Within LAK on r2SCAN geometries, an O atom (neighbours Zn at 1.86 Å (which has 2 O), Zn at 2.00 Å (4 O), Zn at 2.01 Å (4 O), Zn at 2.04 Å (4 O); 2.8 Å from the defect) at an O vacancy (charge +1; the missing O was bonded to 1 Ga and 2 Zn; nearest metals Zn at 1.8 Å, Ga at 1.8 Å, Zn at 2.3 Å, Zn at 2.6 Å and Zn at 3.2 Å) in am-InGaZnO4 (remark: a learned potential made the glass; it may ionize in a larger cell; this form is never the stable one in HSE06) is found to have a spin-up minus spin-down s-electron count in the atomic PAW sphere of 0.005 electrons and a np↑ − np↓ within the atomic PAW sphere of 0.074 electrons.